Calculated properties

| Compound | Space group | Case | Method | Result |
|---|---|---|---|---|
| Al2O3 | R-3 | (11-20) facet, 4.8 Å film | r²SCAN | ionization potential (IP) 7.23 eV |
| MgHg3Te4 | P-43m | - | RPBE | V/N 36.7 Å^3/atom |
| CoPdNi | I4mm | - | EAM (force field) | elastic stiffness constant C44 86.25 GPa; Poisson's ratio (Voigt–Reuss–Hill average) 0.347; longitudinal sound speed in the polycrystalline material 4.900 km/s; transverse elastic wave velocity in the polycrystal 2.371 km/s; θD^el 342.1 K |
| dhcp Pd | - | (10-10) facet, 4.7 Å film | PBEsol | average DOS within approximately ±0.2 eV of the Fermi level 1.781 states/eV per atom |